Calculated properties

Calculations on a (10-11)-oriented surface of VCu3SeS3 (R3m) (terminated by a half layer of Cu over Se, from the bulk band edges) with DFT-r2SCAN yield an E_vac − E_CBM of 3.40 eV. With r2SCAN+rVV10 with HSE06 band edges, we obtain for a substitutional iodine impurity at the tellurium site (I_Te) in gold niobium telluride (Au3NbTe4) (P-43m) a spectral width of the emission at T = 300 K (h⁺ capture, initial q = 0) of 0.18 eV. With DFT-r2SCAN, we obtain for a (001)-oriented surface of lanthanum gold silicide (LaAu2Si2) (I4/mmm) (terminated by a half layer of Au over Si) a surface formation energy of 1.16 J/m². With r2SCAN+rVV10 with HSE06 band edges, we obtain for a sulfur vacancy defect (Vac_S) in lithium thallium titanium sulfide (Li3TlTiS4) (P-43m) (remark: further charges may be stable) a ZPL (h⁺ capture at q = 0) of 2.61 eV, a Franck–Condon shift for hole capture at charge 0 of 0.39 eV, a ⟨ħω⟩ (h⁺ capture, initial q = 0) of 31 meV, a lower bound on the electron–phonon coupling strength (Huang–Rhys S) for hole capture at defect charge 0 of 12.3, a classical hole capture barrier (q = 0) of 3.21 eV and a luminescence peak if a centre of charge 0 captures a hole radiatively of 2.22 eV. With DFT-HSE06, we obtain for a (11-20)-oriented surface of Zn2SeS (P3m1) (terminated by Zn2SeS over Zn2SeS, from the bulk band edges) an E_vac − E_CBM of 3.63 eV. With DFT-r2SCAN, we obtain for a (10-11)-oriented surface of strontium zinc silicide (SrZnSi) (P63/mmc) (terminated by Sr over Zn) an E_vac − EF of 2.48 eV. Calculations on a substitutional lanthanum impurity at the calcium site (La_Ca) in lithium calcium germanate (I-42m) with r2SCAN with HSE06 band edges yield a (+/−) charge transition level above the VBM of 5.20 eV and a (+/−) charge transition level below the CBM of 0.97 eV. With r2SCAN with HSE06 band edges, we obtain for N on Al's site in GaAl3N4 (Pm) (site 1b at 1.0 0.5 0.5) a FWHM at 300 K of the luminescence from electron capture by a centre of charge +1 of 0.60 eV. Calculations on a random solid solution of ScSi1−xGax (x = 0.767) (Cmcm) with DFT-r2SCAN yield an avg. NN spacing (Sc–Si) of 2.87 Å, an avg. NN spacing (Sc–Ga) of 2.89 Å, a mean separation between nearest-neighbor silicon atoms of 2.44 Å, an avg. NN spacing (Si–Ga) of 2.49 Å and a mean separation between nearest-neighbor gallium atoms of 2.52 Å. Calculations on a copper self-interstitial (Cu_i) in chalcopyrite copper indium telluride with DFT-HSE06 yield a (+/0) charge transition level above the VBM of 1.02 eV and a donor ionization energy (+/0) of 0.00 eV. Calculations on a germanium vacancy defect (Vac_Ge) in half-Heusler AlLiGe with r2SCAN with HSE06 band edges (remark: further charges may be stable) yield a ZPL (h⁺ capture at q = 0) of 0.22 eV, a Franck–Condon shift for hole capture at charge 0 of 0.12 eV, a ⟨ħω⟩ (h⁺ capture, initial q = 0) of 35 meV, a lower bound on the electron–phonon coupling strength (Huang–Rhys S) for hole capture at defect charge 0 of 3.4 and a classical hole capture barrier (q = 0) of 0.02 eV. Calculations on a (11-21)-oriented surface of scandium rhodium arsenide (ScRhAs) (P-62m) (terminated by 2 As over 2 Sc) with DFT-r2SCAN yield an E_vac − EF of 3.95 eV. Calculations on interstitial hydrogen (H_i) in indium gallium fluoride (In2GaF5) (C2/c) (at the chemical potential limit most favorable to the defect) with r2SCAN+rVV10 with HSE06 band edges yield an energy of formation for net charge +1 with the electron chemical potential at the VBM of 0.15 eV and an energy of formation for net charge -1 with the electron chemical potential at the VBM of 2.93 eV. Calculations on a cadmium vacancy defect (Vac_Cd) in Cd3Se2S (Cc) (4a position with (x, y, z) = (0.02, 0.42, 0.01)) with r2SCAN+rVV10 with HSE06 band edges yield a number of unpaired electrons per defect of charge +2 of 0.00, a number of unpaired electrons per defect of charge -1 of 1 and a number of unpaired electrons per defect of charge -2 of 0.00. With r2SCAN+rVV10, we obtain for the (001) surface of C16H36Ag2N4O5 (C2) (ending in H over H, CH, CH (out of CH2) and H, from the bulk band edges) an E_vac − E_CBM of 0.38 eV. Calculations on a (31-2)-oriented surface of manganese bismuth selenide (C2/m) (terminated by Se over Bi, from the bulk band edges) with r2SCAN+rVV10 yield an IP of 4.80 eV. Calculations on a (101)-oriented surface of zirconium niobium carbide (Zr4NbC5) (I4/mmm) (terminated by C over Nb) with DFT-r2SCAN yield an E_vac − EF of 4.64 eV. Calculations on a defect pair of a substitutional nitrogen impurity at the oxygen site and a substitutional niobium impurity at the zirconium site (N_O–Nb_Zr) in monoclinic zirconia (P21/c) with PBE0 (remark: N_O–Nb_Zr(+5) may not be converged) yield an Eb for (N_O-Nb_Zr)^••••• formed from N_O^•••• + Nb_Zr^• (> 0 is attractive) of -0.50 eV. Calculations on the (110) surface of Ag2Al2Te3S (C2) (ending in Ag over Te, from the bulk band edges) with DFT-HSE06 yield an IP of 5.66 eV. With DFT-HSE06, we obtain for a (001)-oriented surface of sodium phosphide (NaP15) (P-1) (terminated by P over 2 P, 2 P, P and P, from the bulk band edges) an E_vac − E_CBM of 3.81 eV. With r2SCAN with HSE06 band edges, we obtain for an oxygen self-interstitial (O_i) in bismuth vanadium oxide (Bi4V2O11) (P-1) (remark: further charges may be stable) a number of unpaired electrons per defect of charge +2 of 0.00, a number of unpaired electrons per defect of charge +1 of 1 and a number of unpaired electrons per defect of charge -2 of 0.00. With DFT-HSE06, we obtain for a substitutional aluminum impurity at the silicon site (Al_Si) in Sc2BaSi3O10 (P21/m) (on the 2e position, fractional coordinates 0.43, 0.25, 0.01) (remark: further charges may be stable) an acceptor ionization energy (0/−) of 0.64 eV and a (0/−) charge transition level below the CBM of 6.20 eV. With DFT-HSE06, we obtain for F on Se's site in Cd8Te7Se (F-43m) (remark: further charges may be stable) a (+/−) charge transition level above the VBM of 1.34 eV and a (+/−) charge transition level below the CBM of 0.06 eV. Calculations on Al migration by the interstitial mechanism in SiO2 (P3221) (α-quartz, charge +3) with DFT-HSE06 yield a migration energy barrier along the [0 0 1] direction of 0.17 eV.